Computed values

Crystal & Symmetry & Functional & Remark & Result \\
\hline
monoclinic Nd$_{2}$CeCs$_{3}$S$_{6}$ & C2/m & r2SCAN+rVV10 shifted to the HSE06 gap & 4f levels left out & direct absorption edge (α = 1 μm⁻¹) 3.18 eV; calculated offset of the absorption onset above the band gap 0.43 eV; direct absorption edge (α = 10 μm⁻¹) 5.12 eV; absorption coefficient at 589 nm from direct transitions 0.00 per μm; theoretical maximum power conversion efficiency of a 0.5 μm thick solar cell from direct absorption 3.3 % \\
MgCu3 & I4/mmm & DFT (r2SCAN) & - & wavelength of the reflectance dip 450 nm; reflectance at the dip minimum 41 % \\